Compound & Symmetry & System & Functional & Result \\
\hline
Na2BaO2 & P-3m1 & - & r2SCAN+rVV10 & net magnetic moment 0.00 μB per atom \\
Zr6CN3 & R3 & (01-12) surface & r2SCAN+rVV10 & surface energy 2.21 J/m² \\